Within DD-PBE0 on HSE06 geometries, a Lu dopant on a Hf site neighboring a W dopant on a Hf site in monoclinic hafnium(IV) oxide [P2_1/c] (charge -1, spin 1, about C1 symmetry, nucleus: Hf with 7 O at 2.00 to 2.28 Å, 3.39 Å from the atom with the most spin) is found to have a spin density integrated over the atom's Voronoi cell of 0.011 electrons.

A Cl dopant on a C site neighboring a vanadium dopant on a Si site in 4H-carborundum (4H polytype, charge -1, spin 3/2, on the hexagonal site of C and the hexagonal site of Si, about Cs symmetry, nucleus: Cl with 2 Si at 2.19 to 2.20 Å and 1 V at 2.34 Å, part of the defect, 2.34 Å from the atom with the most spin) was studied in HSE06, where its spin density integrated over the atom's Voronoi cell equals 0.092 electrons, its s contribution to the site's PAW-sphere spin magnetisation equals 0.002 electrons, its spin-up minus spin-down p occupation in the atom's PAW sphere equals -0.003 electrons and its d-orbital spin population in the atom's PAW sphere equals 0.029 electrons.

Within r2SCAN on HSE06 geometries, a N dopant on an O site neighboring a W dopant on a Hf site in hafnium zirconate [Pc] (polar orthorhombic phase, Hf and Zr in alternate (001) planes, charge 0, spin 1/2, on the O site with 2 Hf and 1 Zr at a mean 2.11 Å, about C1 symmetry, nucleus: O with 1 W at 2.01 Å, 1 Hf at 2.05 Å and 1 Zr at 2.19 Å, 2.01 Å from the atom with the most spin) is found to have a spin density integrated over the atom's Voronoi cell of 0.044 electrons.